formula & space group & theory & remark & ΔE$_{mix}$ vs. I41/amd YbNbO$_4$ and I41/amd YbAsO$_4$ [meV per atom] \\
\hline
Yb2NbAsO8 & I-4m2 & r2SCAN0 & doubtful: it includes the strain energy of another functional's geometry & 3.408 \\